{"compound": "YZnGaO4", "space_group": "P1", "method": "DFT (r2SCAN)", "volume per atom [Å³ per atom]": 12.3}
{"compound": "β-beryllia", "system": "without spin polarization", "method": "DFT (r2SCAN)", "E_f [eV/atom]": -2.96, "observed": "BeO (bromellite, P63mc): formation enthalpy -609.4 kJ/mol (298.15 K)"}
{"compound": "CO4Zr3", "space_group": "P2_1/m, No. 11", "method": "r2SCAN+rVV10", "E_f [eV/atom]": -3.04}
{"compound": "Ag3B7O13Cl", "space_group": "F-43c", "system": "transition: Néel", "method": "r2SCAN linear response", "linear-response Curie–Weiss temperature Θ_CW [K]": -75}
{"compound": "Bi2Na5Nd3O10", "space_group": "P-1, No. 2", "method": "r2SCAN+rVV10, quasi-harmonic to first order", "direction-averaged linear expansion coefficient α_L(300 K) computed with the r2SCAN functional [10⁻⁶/K]": 8.3, "r2SCAN average linear TEC in the range 300–1000 K [10⁻⁶/K]": 8.8, "mode-averaged Grüneisen parameter at 300 K calculated with the r²SCAN functional": 0.58, "r2SCAN thermal pressure coefficient at 300 K [MPa/K]": 1.37}
{"compound": "B3BiSc4", "space_group": "Pcca, No. 54", "method": "DFT (r2SCAN)", "theoretical density [g/cm³]": 5.39, "ΔE vs. competing phases [meV/atom]": 73, "cohesive energy per atom [eV/atom]": 5.30, "electronic density of states at the Fermi level N(E_F) [per eV per atom]": 0.53}
{"compound": "ScAuGe", "space_group": "F-43m", "system": "type: ZrBeSi", "method": "a second structure type", "ΔV/V for the transformation to the ZrBeSi structure type [%]": -6.2, "theoretical Kohn–Sham gap of the ZrBeSi-type polymorph relative to the original structure [eV]": -0.53}
{"compound": "Ba2S5Se3Ta4", "space_group": "Pmc2_1, No. 26", "method": "r2SCAN+rVV10", "E_f [eV/atom]": -1.52}